First-principles data

- bare Co(0001), full inhibitor layer of aniline (bound by aniline → C6H6N* + ½ H2), 1.47 nm² cell, 2.0 molecules per nm²: r2SCAN+rVV10 mean nitrogen-cobalt bond length to the surface 2.08 angstrom, mean carbon-cobalt bond length to the surface 2.14 angstrom, mean Bader (QTAIM) charge of a molecule's largest adsorbed fragment -1.03 e, dipole moment change per cell with respect to the uninhibited surface (positive end outward = positive) 1.50 e Å